{"compound": "Sc₆SnSe₅", "space_group": "C2/m", "system": "neutral Sn antisite on the Se site (site 1 of 3), supercell of 36 atoms", "method": "DFT (r2SCAN)", "electronic DOS in a window of about ±0.4 eV centered on the Fermi energy [states/eV per atom]": 0.472}
{"compound": "Pt₂NiCuAl₆", "space_group": "P3m1", "system": "Zn at the Al position (next to 3 Cu and 3 Pt), 1 in every 24 substituted", "method": "BEEF-vdW", "electronic DOS in a window of about ±0.4 eV centered on the Fermi energy [states/eV per atom]": 0.216}
{"compound": "ordered Pd₄Te₀.₅Se₀.₅", "space_group": "C2", "method": "hybrid DFT (HSE06)", "electronic DOS in a window of about ±0.4 eV centered on the Fermi energy [states/eV per atom]": 0.488}
{"compound": "MgPt₂", "space_group": "I4₁/amd", "system": "Zn at the Mg position, 1 in every 8 substituted", "method": "DFT (r2SCAN)", "electronic DOS in a window of about ±0.4 eV centered on the Fermi energy [states/eV per atom]": 0.429}
{"compound": "Ca3Cu2Ni2As4", "space_group": "P-3m1", "method": "BEEF-vdW", "electronic DOS in a window of about ±0.4 eV centered on the Fermi energy [states/eV per atom]": 0.386}
{"compound": "NbRhPtZn", "space_group": "I-4m2", "method": "hybrid DFT (HSE06)", "electronic DOS in a window of about ±0.4 eV centered on the Fermi energy [states/eV per atom]": 0.289}
{"compound": "InSb-IV", "space_group": "Cmcm", "system": "Pb at the In position (site 1 of 2), 1 in every 12 substituted", "method": "MS0", "remark": "doubtful", "electronic DOS in a window of about ±0.4 eV centered on the Fermi energy [states/eV per atom]": 0.355}
{"compound": "A15 Mo₃Sn", "space_group": "Pm-3n", "system": "Ga at the Mo position, 1 in every 24 substituted", "method": "DFT (r2SCAN)", "electronic DOS in a window of about ±0.4 eV centered on the Fermi energy [states/eV per atom]": 0.563}
{"compound": "PdAu₁₂Ag₃", "space_group": "P4/mmm", "system": "neutral Ag antisite on the Au site (site 4 of 5), supercell of 32 atoms", "method": "DFT (r2SCAN)", "electronic DOS in a window of about ±0.4 eV centered on the Fermi energy [states/eV per atom]": 0.291}
{"compound": "Hf₅TiC₃N₃", "space_group": "P3m1", "system": "O at the C position (site 1 of 3), 1 in every 9 substituted", "method": "hybrid DFT (HSE06)", "electronic DOS in a window of about ±0.4 eV centered on the Fermi energy [states/eV per atom]": 0.224}
{"compound": "PtAg₃", "space_group": "Pm-3m", "system": "Zn at the Ag position, 1 in every 24 substituted", "method": "DFT (r2SCAN)", "electronic DOS in a window of about ±0.4 eV centered on the Fermi energy [states/eV per atom]": 0.257}
{"compound": "FeAl3Si2", "space_group": "Pbcn", "system": "Mn substituting for Fe, 1 in 4", "method": "DFT (r2SCAN)", "electronic DOS in a window of about ±0.4 eV centered on the Fermi energy [states/eV per atom]": 0.266}
{"compound": "Ti₅Si₃O", "space_group": "P6₃/mcm", "system": "Zr at the Ti position (8-fold site), 10% Zr-doped", "method": "DFT (LDA)", "electronic DOS in a window of about ±0.4 eV centered on the Fermi energy [states/eV per atom]": 0.576}
{"compound": "Ag3CuCo2Sn2", "space_group": "R-3m", "system": "neutral Cu-on-Co antisite, 32-atom cell", "method": "HISS", "electronic DOS in a window of about ±0.4 eV centered on the Fermi energy [states/eV per atom]": 0.208, "DOS spin polarization near E_F [%]": -12.71}
{"compound": "HfRhPtZn", "space_group": "I-4m2", "method": "hybrid DFT (HSE06)", "electronic DOS in a window of about ±0.4 eV centered on the Fermi energy [states/eV per atom]": 0.234}
{"compound": "AgNiTe2", "space_group": "R-3m", "system": "neutral O interstitial, 28-atom cell", "method": "hybrid DFT (HSE06)", "electronic DOS in a window of about ±0.4 eV centered on the Fermi energy [states/eV per atom]": 0.426}
{"compound": "TaMoN", "space_group": "P4/nmm", "system": "Pb at the Ta position, 1 in every 8 substituted", "method": "DFT (PBEsol)", "electronic DOS in a window of about ±0.4 eV centered on the Fermi energy [states/eV per atom]": 0.341}
{"compound": "cubic TiAl₃", "system": "Mg at the Al position, 1 in every 24 substituted", "method": "r²SCAN+rVV10", "electronic DOS in a window of about ±0.4 eV centered on the Fermi energy [states/eV per atom]": 0.508}
{"compound": "Cu₂HfAs₂", "space_group": "P-3m1", "method": "TM", "electronic DOS in a window of about ±0.4 eV centered on the Fermi energy [states/eV per atom]": 0.196}
{"compound": "MnAl₂", "space_group": "Cmcm", "method": "r²SCAN+rVV10", "remark": "not the ground state", "electronic DOS in a window of about ±0.4 eV centered on the Fermi energy [states/eV per atom]": 0.435, "DOS spin polarization near E_F [%]": -29.62, "largest local magnetic moment (spin contribution) [μ_B]": 2.740}
{"compound": "Ag2Cu", "space_group": "P-3m1", "method": "SOGGA", "electronic DOS in a window of about ±0.4 eV centered on the Fermi energy [states/eV per atom]": 0.287}
{"compound": "Mg₅Au₃", "space_group": "P6₃/mcm", "method": "r²SCAN-L", "remark": "doubtful", "electronic DOS in a window of about ±0.4 eV centered on the Fermi energy [states/eV per atom]": 0.325}
{"compound": "Sc2HfZr3Zn6", "space_group": "I4mm", "method": "DFT (r2SCAN)", "electronic DOS in a window of about ±0.4 eV centered on the Fermi energy [states/eV per atom]": 0.651, "energy of mixing ΔE_mix (reference states: ScZr₂Zn₃ and ScHf₂Zn₃, both in space group P4/mmm) [meV atom⁻¹]": -0.174}
{"compound": "PdAu₃In", "space_group": "C2/c", "method": "DFT (PBEsol)", "electronic DOS in a window of about ±0.4 eV centered on the Fermi energy [states/eV per atom]": 0.295}